Formula; System; Functional; Distance between Co and its nearest neighbor P in the +1 charge state [Å]; Distance of the Co atom from the lattice site, charge +1 [Å]; Distance between Co and its nearest neighbor P in the 0 charge state [Å]; Distance of the Co atom from the lattice site, charge 0 [Å]; Distance between Co and its nearest neighbor P in the -1 charge state [Å]; Distance of the Co atom from the lattice site, charge -1 [Å]
c-BP; Co dopant on a B site; DD-RSH-CAM; 2.19; 0.01; 2.15; 0.01; 2.15; 0.00